First-principles data

We ran DFT-r2SCAN on GaNiP in F-43m and found that its bulk modulus is 135 GPa.

We ran PET-OMat-S+D3(BJ) (machine-learned potential) on Mg₅Se₃Te₃Zn in R3 and found that its bulk modulus is 43 GPa.

When InNi₂Y in P6₃/mmc is calculated with SevenNet-0 (machine-learned potential), the bulk modulus is 100 GPa.

When Pb₄PdPt in P4/mmm is calculated with DFT-PBEsol, the bulk modulus is 81 GPa.